First-principles data

r2SCAN on HSE06 geometries predicts that Na on Mg's site next to Na on Mg's site in MgO (Fm-3m) (charge -1, spin 1/2, about C2v symmetry, nucleus: Mg with 6 O at 2.07 to 2.19 Å, 2.19 Å from the atom with the most spin, mean of 2 alike) (remark: HSE06, which gave the structure, may spread the hole too far) has an e²qQ/h for ²⁵Mg of 2.93 MHz and a site spin magnetisation (Voronoi-cell integration) of -0.004 electrons.
r2SCAN on HSE06 geometries gives a defect pair of magnesium incorporated on the silicon sublattice and scandium incorporated on the silicon sublattice (MgSi–ScSi) in 4H-SiC (No. 186) (4H polytype, charge -1, spin 1, on the hexagonal site of Si and the quasi-cubic site of Si, about C1 symmetry, nucleus: Mg with 4 C at 2.06 to 2.14 Å, part of the defect, 2.09 Å from the atom with the most spin) (remark: the ground state is unsure) an e²qQ/h for ²⁵Mg of -13.1 MHz and a site spin magnetisation (Voronoi-cell integration) of 0.068 electrons.